Computed values

| Crystal | Symmetry | System | Method | Work function [eV] |
|---|---|---|---|---|
| SrZnBi2 | I4/mmm | (101) surface | GGA-PBEsol | 3.77 |
| Rh₅HgGa₄ | P4/mmm, #123 | (001) face | r²SCAN | 4.30 |
| Fe₂Co₁₃ | P-1, #2 | (-113) face | r²SCAN | 5.05 |
| Hf₃SnN | Cmcm, #63 | (011) face | DFT-LDA | 3.90 |
| NbSi | Cmcm, #63 | (010) face | r2SCAN+rVV10 | 4.62 |
| HfCuSiAs | P4/nmm, #129 | (111) face | r2SCAN+rVV10 | 4.42 |
| Ti3GeN2 | P63/mmc | (10-10) surface | r²SCAN | 3.30 |
| SrPt₂As₂ | P2₁/c, #14 | (10-1) face | r2SCAN+rVV10 | 4.16 |
| Pd₇In | I4/mmm, #139 | (114) face | r²SCAN | 4.97 |
| HfCo₂B₂ | I4/mmm, #139 | (114) face, no spin | r²SCAN | 4.28 |
| Fe₈Co₂Ga | C2/m, #12 | (20-1) face | r²SCAN | 4.59 |
| Pd₅B₂ | C2/c, #15 | (110) face | r²SCAN | 4.57 |
| LuPtP | P-6m2, #187 | (11-22) face | r²SCAN | 4.07 |
| Y₂Pt₃Cu | R-3m, #166 | (01-15) face | r²SCAN | 3.67 |
| Zr2Ni3Si | P63/mmc | (11-22) surface, no spin | GGA-PBEsol | 4.13 |
| FeCo₆ | C2/m, #12 | (311) face | r²SCAN | 4.85 |